* C6H6S6 (space group P2_1/c): HISS computed band gap 4.00 eV